First-principles data

We ran r²SCAN+rVV10 on TiZrGeSi3 [C222] and found that its density of electronic states g(E) within roughly 0.4 eV on either side of the Fermi level is 0.320 states/eV per atom.

We ran PET-OMat-S (machine-learned potential) on ordered YSc0.5Al0.5N2 [R-3m] and found that its mean atomic volume is 12.3 Å^3/atom.